{"compound": "Ba-Ni-In compound BaNi2In", "space_group": "Cmcm", "method": "DFT-r2SCAN", "magnetisation [T]": 0.085, "spin polarisation at Fermi level [%]": 10}
{"compound": "Cr2IrAl2B2 (chromium iridium aluminum boride)", "space_group": "Cmmm", "method": "r2SCAN with spin–orbit coupling", "orbital moments (spins along b, Cr) [μB]": 0.001, "orbital moments (spins along c, Cr) [μB]": 0.005}